DFT results

ZnGeCSe (R3m) by PET-OMAD-S (machine-learned potential) → C44 44.07 GPa
rhombohedral S4Se3Sn3TeTi (R3m, rhombohedral) by PET-OMat-S (machine-learned potential) → C44 15.28 GPa, max. Γ phonon freq. (computed cell) 310.7 cm^-1, TiSn3S4Te4–TiSn3S4Se4 mixing energy (R3m endmembers as reference) -1.191 meV atom⁻¹
tetragonal tantalum arsenide (TaAs) (I41md, tetragonal) by r²SCAN+D3(BJ) → C44 100.9 GPa, isotropic Poisson ratio (VRH) 0.258, longitudinal acoustic velocity (polycrystalline average) 5.258 km/s, S-wave velocity of the polycrystalline material 3.001 km/s, θD from the mean sound velocity 385.5 K
tetragonal Hg2SeTe2Zn (I-4m2, tetragonal) by PET-MAD-S 1.6 (machine-learned potential) → C44 24.22 GPa, isotropic Poisson ratio (VRH) 0.334
rhombohedral gallium(III) sulfide (Ga2S3) (R-3c, rhombohedral) by GGA-PBE → C44 16.84 GPa, isotropic Poisson ratio (VRH) 0.355, longitudinal acoustic velocity (polycrystalline average) 5.348 km/s, S-wave velocity of the polycrystalline material 2.534 km/s, θD from the mean sound velocity 319.6 K
tetragonal MgO5SiZn2 (P4/nmm, tetragonal) by rigid-ion Morse (force field) → C44 95.40 GPa, max. Γ phonon freq. (computed cell) 974.4 cm^-1, isotropic Poisson ratio (VRH) 0.291, longitudinal acoustic velocity (polycrystalline average) 7.388 km/s, S-wave velocity of the polycrystalline material 4.013 km/s, θD from the mean sound velocity 608.8 K
trigonal Cd3SSeTe (P3m1, trigonal) by PET-OMat-S (machine-learned potential) → C44 10.66 GPa, isotropic Poisson ratio (VRH) 0.355
rhombohedral Br3CsI3KS (R3m, rhombohedral) by SevenNet-l3i5+D3(BJ) (machine-learned potential) → C44 2.11 GPa, max. Γ phonon freq. (computed cell) 224.6 cm^-1
tetragonal ordered Cd0.2Hg0.8S (I-4m2, tetragonal) by GGA-PBE (remark: doubtful) → C44 23.86 GPa, isotropic Poisson ratio (VRH) 0.362, longitudinal acoustic velocity (polycrystalline average) 3.281 km/s, S-wave velocity of the polycrystalline material 1.526 km/s, θD from the mean sound velocity 170.9 K
hexagonal ordered TiSi0.5Ge0.5 (P-6m2, hexagonal) by PET-OMat-S (machine-learned potential) → C44 100.4 GPa
PbSnSTe (R3m) by PET-OMAD-S (machine-learned potential) (remark: doubtful: the cell is unstable against strain in DFT) → C44 41.10 GPa, isotropic Poisson ratio (VRH) 0.289, longitudinal acoustic velocity (polycrystalline average) 3.278 km/s, S-wave velocity of the polycrystalline material 1.785 km/s, θD from the mean sound velocity 194.5 K
InAlSbAs (P3m1) by PET-OMat-S+D3(BJ) (machine-learned potential) → C44 20.30 GPa, isotropic Poisson ratio (VRH) 0.296, longitudinal acoustic velocity (polycrystalline average) 4.217 km/s, S-wave velocity of the polycrystalline material 2.272 km/s, θD from the mean sound velocity 246.4 K
InBPSb (P3m1) by PET-OMat-S+D3(BJ) (machine-learned potential) → C44 30.79 GPa, isotropic Poisson ratio (VRH) 0.257, estimated Vickers hardness (empirical correlation) 6.249 GPa, longitudinal acoustic velocity (polycrystalline average) 4.859 km/s, S-wave velocity of the polycrystalline material 2.778 km/s, θD from the mean sound velocity 330.3 K
rhombohedral ordered CeP0.5As0.5 (R-3m, rhombohedral) by MACE-MPA-0 (machine-learned potential) → C44 63.58 GPa, isotropic Poisson ratio (VRH) 0.214, longitudinal acoustic velocity (polycrystalline average) 4.472 km/s, S-wave velocity of the polycrystalline material 2.698 km/s, θD from the mean sound velocity 302.2 K
tetragonal In3PSb2 (I-4m2, tetragonal) by PET-OMat-S (machine-learned potential) → C44 28.28 GPa, max. Γ phonon freq. (computed cell) 258.0 cm^-1, isotropic Poisson ratio (VRH) 0.277, estimated Vickers hardness (empirical correlation) 3.356 GPa, longitudinal acoustic velocity (polycrystalline average) 3.726 km/s, S-wave velocity of the polycrystalline material 2.068 km/s
trigonal N6Nb2Ta3V (P321, trigonal) by PET-OMAD-S (machine-learned potential) → C44 187.9 GPa, max. Γ phonon freq. (computed cell) 691.6 cm^-1, TaNbN2–TaVN2 mixing energy (P321 endmembers as reference) -4.431 meV atom⁻¹
rhombohedral Al2GaO6Sc (R3, rhombohedral) by LDA → C44 104.3 GPa, isotropic Poisson ratio (VRH) 0.292, longitudinal acoustic velocity (polycrystalline average) 8.930 km/s, S-wave velocity of the polycrystalline material 4.840 km/s, θD from the mean sound velocity 764.9 K
CuAu-ordered GaP0.5As0.5 (P-4m2, tetragonal) by GFN1-xTB (tight binding) → C44 41.31 GPa, isotropic Poisson ratio (VRH) 0.274, longitudinal acoustic velocity (polycrystalline average) 4.947 km/s, S-wave velocity of the polycrystalline material 2.762 km/s, θD from the mean sound velocity 321.1 K
tetragonal Fe2MnNi9 (P4/mmm, tetragonal) by PET-OMat-S (machine-learned potential) → C44 134.0 GPa, isotropic Poisson ratio (VRH) 0.264
trigonal ordered Mg0.5Zn0.5Se (P3m1, trigonal) by PET-MAD-S 1.6 (machine-learned potential) → C44 17.62 GPa
rhombohedral As2B5N3 (R3m, rhombohedral) by PET-OMat-S (machine-learned potential) → C44 120.7 GPa
trigonal CoCu3Sn4 (P-3m1, trigonal) by SevenNet-l3i5 (machine-learned potential) → C44 37.23 GPa, isotropic Poisson ratio (VRH) 0.412
rhombohedral In2N5Sc2Y (R3m, rhombohedral) by PET-OMat-S (machine-learned potential) → C44 77.29 GPa, isotropic Poisson ratio (VRH) 0.264
trigonal CdO4S2Zn5 (P3m1, trigonal) by SevenNet-0 (machine-learned potential) → C44 23.64 GPa, max. Γ phonon freq. (computed cell) 485.0 cm^-1, CdZn5O6–CdZn5S6 mixing energy (P3m1 endmembers as reference) 97.59 meV atom⁻¹, isotropic Poisson ratio (VRH) 0.359, longitudinal acoustic velocity (polycrystalline average) 4.965 km/s, S-wave velocity of the polycrystalline material 2.328 km/s